* bare Mo(110), Cl atom (bonded to 3 Mo of the surface) of the adsorbed product of the step TaCl5 → TaCl4* + Cl*, coverage 0.89 per nm²: r2SCAN+rVV10 (remark: the product may have lower forms) length of the shortest bond from chlorine to surface molybdenum 2.46 Å, largest Cl(adsorbate)–Mo(surface) bond distance 2.63 Å, z coordinate relative to the highest non-hydrogen atom of the slab without adsorbate 1.9 Å